Simulation summary

Pt2NiGa (space group P4/mmm) / DFT-PBEsol / longitudinal acoustic velocity (polycrystalline average) 4.671 km s⁻¹ / polycrystalline shear wave velocity 2.358 km s⁻¹ / Debye temperature ΘD from the average sound velocity 330.2 K
Ga3C (space group R-3m), same cell size and shape as Al3C / DFT-HSE06 / DOS near EF (about ±0.2 eV) 0.282 states/eV per atom / mean magnitude of the group velocity on the Fermi surface 8.945 10⁵ m/s
Nb2IrPt5 (space group I4/mmm), uniaxial [100] strain of -1% / DFT-PBEsol / DOS near EF (about ±0.2 eV) 0.952 states/eV per atom / total energy per atom referenced to zero strain 1.664 meV atom⁻¹ / uniaxial normal stress (compression negative) -3.595 GPa
LaTeCl (space group P63mc) / PET-OMAD-S+D3(BJ) (machine-learned potential) / cell volume per atom 31.2 Å^3/atom
CdInPS (space group R3m) / DFT-PBEsol / G_VRH 25.00 GPa / isotropic Young's modulus in the Voigt–Reuss–Hill (VRH) scheme 66.31 GPa / C11 104.0 GPa / C12 46.25 GPa / C13 40.48 GPa
CsRbAgSb (space group Ama2) / DFT-HSE06 / cell volume per atom 41.1 Å^3/atom
HfAl2 (space group P6/mmm) / vdW-DF3-opt2 / DOS near EF (about ±0.2 eV) 0.438 states/eV per atom / mean magnitude of the group velocity on the Fermi surface 6.172 10⁵ m/s
ordered Ba0.5Sr0.5Te (space group R-3m), uniaxial [11-20] strain of +3% / DFT-r2SCAN / cell volume per atom 41.3 Å^3/atom